| compound | space group | system | method | remark | result |
|---|---|---|---|---|---|
| Rh2CoNiAl4 | R-3m, no. 166 | - | PET-OMat-S (machine-learned potential) | - | formation energy -0.81 eV/atom |
| LaSO | Cmce, no. 64 | -1.2% biaxial strain in the (010) plane | r²SCAN | doubtful | hole mass (harmonic mean over directions) 0.969 m_e |
| SrMgYTaO6 | F-43m, no. 216 | on the lattice of BaMgYTaO6 | r²SCAN | - | theoretical band gap 3.57 eV |
| AgNaIn2S4 | I-42m, no. 121 | - | PET-OMat-S (machine-learned potential) | without LO-TO splitting | highest zone-center phonon 294 cm-1 |
| BaCuTe2 | P4/nmm, no. 129 | - | v2-sregTM | - | density of states within about 0.2 eV of the Fermi level 0.226 states/eV per atom |
| C14H18Cu2Cl4N2 | C2/m, no. 12 | - | PBEsol+D3(BJ) | doubtful: the gap is so narrow that the bands may be inverted | electron effective mass 2.54 m_e |
| Zr3Pt2Ni | P21/m, no. 11 | - | SevenNet-0 (machine-learned potential) | - | formation energy -0.84 eV/atom |
| WTi2Si3 | Amm2, no. 38 | - | GGA-PBEsol | - | density of states within about 0.2 eV of the Fermi level 0.467 states/eV per atom |